| Compound | Case | Functional | Remark | Local cation–anion polar displacement normal to the interface at cation plane 13 [Å] | Local cation–anion polar displacement normal to the interface at cation plane 14 [Å] | Local cation–anion polar displacement normal to the interface at cation plane 15 [Å] | Local cation–anion polar displacement normal to the interface at cation plane 16 [Å] |
|---|---|---|---|---|---|---|---|
| a shorted capacitor of tetragonal (P4mm) KNbO3 (001) between Rh(001) electrodes | 16 cation planes thick, ending in NbO2 below and KO above, fcc Rh strained to fit the film, abrupt single-domain model, polarized toward the top interface, reached by spontaneous reversal from the opposite polarity, planes counted from the interface that the polarization points away from | r2SCAN+rVV10 | not checked against measurements | 0.15 | 0.08 | 0.17 | -0.19 |